Calculations on the Ba4Ti3O10 member of the Ruddlesden-Popper homologous series ((001) growth plane, 0% equibiaxial in-plane strain, Fmm2) with r2SCAN+rVV10 (remark: not checked against measurements) yield an effective co-ordination number of titanium of 5.5, a maximum atomic displacement of Ti relative to its ideal position of 0.15 angstrom and a maximum atomic displacement of O relative to its ideal position of 0.11 angstrom.

Calculations on perovskite BaTiO3 with 1 Zn substituting for Ti and 1 O vacancy per 8 formula units (most stable configuration found, cell and ions fully relaxed, Cm symmetry) with r2SCAN+rVV10 (remark: not checked against measurements) yield an effective co-ordination number of titanium of 5.2, a maximum atomic displacement of Ti relative to its ideal position of 0.19 angstrom, an average distance from Zn to its bonded neighbors of 2.055 angstrom, a shortest bond distance involving zinc of 1.992 angstrom, an effective co-ordination number of zinc of 5 and a maximum atomic displacement of Zn relative to its ideal position of 0.13 angstrom.